crystal  system  functional  bond length averaged over the stretching bonds [angstrom]  Cartesian force constant of the bonded pair projected onto the bond axis [eV/Å²]  H···O hydrogen bond distance [angstrom]
α-cristobalite SiO2(101) surface with 4.9 single silanol groups per nm²  band of the O-H stretch of weakly hydrogen-bonded OH bonded to Si (the higher in wavenumber of 2 such; 2 modes per cell) at the reacting site before the step O-SiMe3* + Si2Cl6 → O-Si(SiCl3)Cl2* + SiMe3Cl (earlier: SiMe3(NMe2) binds at O-H and loses NMe2 as HNMe2; SiCl3 = trichlorosilyl), A_cell = 1.6 nm²  r²SCAN+rVV10  0.965  48.6  2.42